Q: What does HSE06 give for a scandium atom occupying a gallium lattice site neighboring a cadmium atom occupying a gallium lattice site in wurtzite GaN [No. 186]?
A: The total magnetic moment in charge state 0 is 1 μ_B and the total magnetic moment in charge state -1 is 0 μ_B.

Q: What does HSE06 give for hydrogen at an interstitial site neighboring a phosphorus atom occupying a silicon lattice site in zinc blende Si₀.₅Ge₀.₅ (modeled as an ordered alloy) (remark: P_Si–H_i(+2) can rearrange into a lower defect)?
A: The total magnetic moment in charge state +2 is 0 μ_B.

Q: What does HSE06 give for interstitial nitrogen neighboring a zirconium atom occupying an aluminum lattice site in 2H-AlN?
A: The total magnetic moment in charge state +1 is 1 μ_B, the total magnetic moment in charge state 0 is 0 μ_B and the total magnetic moment in charge state -2 is 0 μ_B.

Q: What does HSE06 give for a gallium vacancy neighboring a zinc atom occupying a gallium lattice site in CuAu-type In₀.₅Ga₀.₅As (modeled as an ordered alloy) (remark: Zn_Ga–v_Ga(-2) is lower with its parts further apart; the host may rearrange around Zn_Ga–v_Ga(-2); Zn_Ga–v_Ga can rearrange into a lower defect)?
A: The total magnetic moment in charge state -2 is 0 μ_B.

Task: estimate the HSE06 result for In on Zn's site next to Li on Zn's site in zinc-blende ZnSe [F-43m].
Answer: total magnetic moment in charge state 0 0 μ_B

Task: estimate the HSE06 result for hydrogen at an interstitial site neighboring substitutional palladium in Si-I (remark: another spin is within 0.1 eV).
Answer: total magnetic moment in charge state -1 0 μ_B

Q: What does HSE06 give for Ca on Zr's site next to Si on Zr's site in monoclinic ZrO2 [P21/c] (remark: some electrons of Ca_Zr–Si_Zr(-3) may be the host's own)?
A: The total magnetic moment in charge state -3 is 1 μ_B.

Task: estimate the HSE06 result for a nitrogen atom occupying an oxygen lattice site neighboring a nitrogen atom occupying an oxygen lattice site in polar orthorhombic HfO₂ [No. 29] (remark: another spin is within 0.1 eV).
Answer: total magnetic moment in charge state +2 0 μ_B

Task: estimate the HSE06 result for a germanium atom occupying a gallium lattice site neighboring an aluminum atom occupying a gallium lattice site in beta-Ga₂O₃.
Answer: total magnetic moment in charge state +1 0 μ_B

Task: estimate the HSE06 result for S on C's site next to vanadium (V, which isn't a vacancy) on Si's site in 4H-SiC [P63mc].
Answer: total magnetic moment in charge state +3 0 μ_B, total magnetic moment in charge state +2 1 μ_B, total magnetic moment in charge state +1 2 μ_B and total magnetic moment in charge state 0 3 μ_B

Task: estimate the HSE06 result for hydrogen at an interstitial site neighboring a lanthanum atom occupying a calcium lattice site in α-CaF₂.
Answer: total magnetic moment in charge state 0 0 μ_B

Q: What does HSE06 give for an oxygen–aluminum divacancy in θ-Al₂O₃ [No. 12]?
A: The total magnetic moment in charge state +1 is 2 μ_B, the total magnetic moment in charge state 0 is 1 μ_B, the total magnetic moment in charge state -1 is 0 μ_B, the total magnetic moment in charge state -2 is 1 μ_B and the total magnetic moment in charge state -3 is 0 μ_B.

Task: estimate the HSE06 result for substitutional oxygen in C [No. 227] (remark: another spin is within 0.1 eV).
Answer: total magnetic moment in charge state 0 0 μ_B

Q: What does HSE06 give for a lanthanum atom occupying a hafnium lattice site neighboring an aluminum atom occupying a zirconium lattice site in ordered Hf₀.₅Zr₀.₅O₂ [No. 7] (modeled as an ordered alloy) (remark: the host may rearrange around Al_Zr–La_Hf(+2))?
A: The total magnetic moment in charge state +2 is 2 μ_B.

Q: What does HSE06 give for a silicon atom occupying an yttrium lattice site in cubic Y₂O₃ [No. 206] (remark: some electrons of Si_Y(-2) may be the host's own)?
A: The total magnetic moment in charge state -2 is 1 μ_B.

Task: estimate the HSE06 result for hydrogen at an interstitial site neighboring a silicon vacancy in α-quartz SiO₂ [No. 154] (remark: v_Si–H_i(-3) may not be converged).
Answer: total magnetic moment in charge state -3 0 μ_B